Simulation summary

- a Si dangling bond (backed by two Si and one O) near the interface of SiO2 on Si0.75Ge0.25(001) strained to Si, 0.7 Å into the Si0.75Ge0.25 from interface 2, total charge 0, reaction: Si• + H2O → Si-OH + H: LC-ωPBE + transition-state theory with a kT/h prefactor (remark: one path at one site in one model; the released atom ends up bonded, not free; an end point may not be fully relaxed; more than one step, with one saddle converged; not checked against measurements) log10 of the ZPE-corrected reverse rate constant in s⁻¹ at 125 °C -3.8, log10 of the ZPE-corrected reverse rate constant in s⁻¹ at 400 °C 3.3
- near-interface oxygen vacancy in a-Al2O3/a-InGaZnO4, 2.4 Å into the amorphous InGaZnO4 from interface 1, total charge +2, reaction: H in the O vacancy + H on a nearby anion → the vacancy + H2: HISS + transition-state theory with a kT/h prefactor (remark: one path at one site in one model; not checked against measurements) log10 of the ZPE-corrected reverse rate constant in s⁻¹ at 125 °C 8.9, log10 of the ZPE-corrected reverse rate constant in s⁻¹ at 400 °C 10.8